Formula, Symmetry, Method, Result
Mn2O2H2BrCl, No. 156, HSE06, largest sphere-integrated Mn moment magnitude 4.27 Bohr magnetons
UGaInBr6, No. 163, HSE06, largest sphere-integrated U moment magnitude 1.95 Bohr magnetons
AgCaF6, No. 12, HSE06, largest sphere-integrated Ag moment magnitude 0.39 Bohr magnetons; largest sphere-integrated F moment magnitude 0.15 Bohr magnetons
SnNiMgO4, No. 74, HSE06, largest sphere-integrated Ni moment magnitude 1.72 Bohr magnetons
VMgO3, No. 62, HSE06, largest sphere-integrated V moment magnitude 0.78 Bohr magnetons
WMg2Li3O6, No. 12, HSE06, largest sphere-integrated W moment magnitude 0.42 Bohr magnetons
Sr4V4O11, Pm, HSE06, largest sphere-integrated V moment magnitude 1.40 Bohr magnetons
MgVF5, P21/c, HSE06, largest sphere-integrated V moment magnitude 1.50 Bohr magnetons